Calculated properties

| crystal | symmetry | functional | elastic constant (C11) [GPa] | elastic constant (C12) [GPa] | elastic constant (C13) [GPa] | elastic constant (C33) [GPa] | elastic constant (C44) [GPa] | elastic constant (C14) [GPa] |
|---|---|---|---|---|---|---|---|---|
| Rh3Pr2Si | R-3m, no. 166 | r2SCAN | 231 | 76.2 | 100 | 269 | 20.8 | -2.7 |